formula  case  functional  remark  smallest-magnitude principal value of the ³⁵Cl hyperfine tensor [MHz]  intermediate-magnitude principal value of the ³⁵Cl hyperfine tensor [MHz]  ³⁵Cl A-tensor eigenvalue with the largest absolute value [MHz]
4H-SiC  nitrogen–chlorine defect pair (N$_{\mathrm{C}}$–Cl$_{\mathrm{C}}$), 4H polytype, charge +1, spin 1/2, on the hexagonal site of C and the hexagonal site of C, about C1 symmetry, nucleus: Cl with 3 Si at 2.21 to 2.43 Å, part of the defect, 2.43 Å from the atom with the most spin  DFT-HSE06  the isotropic part lacks core polarization; in a test radical the isotropic part was over 25% off the all-electron value  47.0  48.3  53.6